{"compound": "non-crystalline InGaZnO₄", "system": "In atom (neighbours O at 2.05, 2.09, 2.12, 2.12 and 2.23 Å; nearest metal Zn at 2.97 Å), pristine structure from quench run 3", "method": "r²SCAN ΔSCF", "remark": "not checked against measurements; a learned potential made the glass", "In 3d core-level shift (CLS) from the mean In binding energy in the pristine film [eV]": -0.05}
{"compound": "bare TiN(100) following oxygen adsorption, 22.4 × 10¹⁴ cm⁻² O added", "system": "removal of one surface atom as NO(g), 0.71 nm^2 surface supercell", "method": "r²SCAN+rVV10", "remark": "not checked against measurements; a rebuilt layer, which a real surface needn't reach; an upper bound; the slab may be too thin", "removal energy at the easiest site found, with any ligands taken from the surface [eV]": 5.66}
{"compound": "P6_3mc ZnO with a substitutional Sb_Zn concentration of 8.8×10²⁰ cm⁻³ (2.08% of Zn sites)", "system": "neutral dopant in a 3m configuration, repeated periodically, cell clamped at the dopant-free r2SCAN lattice, SO coupling ignored", "method": "DFT-r2SCAN", "remark": "not checked against measurements; another form is close in energy, and other methods may prefer it", "conduction band edge shift ΔEc on doping (lowest split level) [eV]": -1.069, "spectral weight of the lowest CBM-derived level [%]": 25, "dopant-induced shift of the second-lowest CBM sublevel [eV]": 0.333, "spectral weight of the second-lowest level of the split conduction band edge [%]": 71}
{"compound": "bilayer of α-In2Se3-type In2S3 (fourfold side down) on α-In2Se3-type In2S3 (fourfold side up) sliding from AcBbA BcCaB to AcBbA CaAbC stacking", "system": "stacking sequence read from the bottom up, capital letters denote anions", "method": "DFT (LDA)", "remark": "the same calculation in r2SCAN+rVV10 missed its lab check; a layer's own planes slip at some shifts, so it may keep its form only by symmetry", "shear domain wall thickness in the FK model [nm]": 3.41}
{"compound": "BaTl₄", "space_group": "No. 12", "system": "r²SCAN geometry, b < c < a setting", "method": "LAK", "average Fermi velocity [×10⁵ m/s]": 5.87}
{"compound": "diamond cubic silicon", "system": "niobium interstitial, charge +1, spin 1, about C3v symmetry, nucleus: Si with 4 Si at 2.35 to 2.36 Å, 5.95 Å from the atom with the most spin, mean of 6 alike", "method": "DFT-HSE06", "remark": "sensitive to the k-mesh; the isotropic part lacks core polarization", "isotropic part of the ²⁹Si hyperfine tensor [MHz]": -3.42, "anisotropic HF interaction constant b for ²⁹Si (defined by A∥ = a + 2b) [MHz]": -0.47}
{"compound": "perovskite SrTiO₃ with 1 Ti replaced by C in a supercell of 8 formula units", "system": "stress-free, space group P1, pseudocubic axes a ≤ b ≤ c", "method": "DFT-PBEsol", "remark": "not checked against measurements; omits the quantum motion that keeps real SrTiO3 non-polar; includes local shifts around the defects", "avg. Ti polar shift ∥ a [Å]": 0.058, "polar displacement parallel to b averaged over titanium sites [Å]": 0.076, "average Ti polar off-centering along c [Å]": 0.090}
{"compound": "gas-phase reaction Be(OH)2 → Be(OH) + OH", "method": "ωB97M-V//PBE0-D3(BJ)", "remark": "not checked against measurements", "reaction enthalpy for bond cleavage at 298 K [kJ/mol]": 582.8, "reaction Gibbs energy, ΔrG, at T = 298 K and p = 1 bar [kJ/mol]": 540, "reaction Gibbs energy, ΔrG, at T = 500 K and p = 1 bar [kJ/mol]": 511, "reaction Gibbs energy, ΔrG, at T = 700 K and p = 1 bar [kJ/mol]": 483}
{"compound": "α-cristobalite SiO2(101) with 4.9 NH2 per nm²", "system": "(dimethylamino)trimethylsilane adsorbed, 1.63 nm² cell", "method": "HSE06-D3(BJ)//r²SCAN+rVV10", "remark": "not checked against measurements; the slab has a lower form; the surface is metastable, as it has a lower form", "E_ads of the molecule (negative = bound) [eV]": -0.72}
{"compound": "CuAu-ordered GaAlAs₂", "system": "platinum replacing gallium, ordered alloy", "method": "DFT-HSE06", "remark": "spin-orbit coupling matters here, and is left out; less sure for a partly filled d or f shell", "(+/0) defect level above the top of the valence band [eV]": 0.33, "(+/0) defect level below the bottom of the conduction band [eV]": 1.51, "(0/-) defect level above the top of the valence band [eV]": 0.82, "(0/-) defect level below the bottom of the conduction band [eV]": 1.03, "(-/2-) defect level above the top of the valence band [eV]": 1.50, "(-/2-) defect level below the bottom of the conduction band [eV]": 0.34}
{"compound": "two-atom system of uncharged Rb and W in free space", "system": "lowest electronic state found, unrestricted calculation", "method": "scalar-relativistic r²SCAN", "net number of unpaired spins at a separation of 0.35 Å": 3, "net number of unpaired spins at a separation of 0.4 Å": 1, "net number of unpaired spins at a separation of 0.45 Å": 1, "net number of unpaired spins at a separation of 0.5 Å": 1, "net number of unpaired spins at a separation of 0.6 Å": 1, "net number of unpaired spins at a separation of 0.7 Å": 1}
{"compound": "hydroxylated anatase TiO2(001), with 4.7 terminal OH per nm²", "system": "O atom (in C9H21O3Ti; bonded to C and Ti; accepting an H bond from O; one of 3 alike) of the adsorbed product of the step O-H* + Ti(OiPr)4 → O-Ti(OiPr)3* + iPrOH, coverage 0.78 per nm²", "method": "r²SCAN ΔSCF on r²SCAN+rVV10 geometries", "remark": "its lab check passed, but had no case like this; the real surface's full reconstruction is left out; the product may have lower forms", "O 1s XPS binding energy referred to the vacuum level of the surface before adsorption and calibrated to a single measured peak [eV]": 536.22, "O 1s relative binding energy (substrate line set to zero) [eV]": 0.57, "initial-state O 1s chemical shift referenced to the substrate signal [eV]": -0.45, "final-state contribution to the O 1s core-level shift relative to the substrate peak [eV]": 1.02}